Simulation summary

r2SCAN ΔSCF on r2SCAN+rVV10 geometries gives an O atom (in OH; bonded to H, and to Hf of the surface; accepting an H bond from O) of reacted H2O (split into OH (on Hf) and H (on O)) on pristine am-HfO2 surface (coverage 0.84 per nm²) (remark: its lab check passed, but had no case like this; one small patch, and a learned potential made the glass; other products may be lower) a binding energy Eb of the oxygen 1s level with respect to the vacuum level of the surface without adsorbates (calibrated to one measured line) of 536.76 eV, an EB(O 1s) − EB(substrate O 1s) of 1.16 eV, an O 1s CLS in the initial-state approximation, relative to the substrate peak of -0.01 eV and a core-hole screening contribution to the O 1s BE shift relative to the substrate signal of 1.17 eV.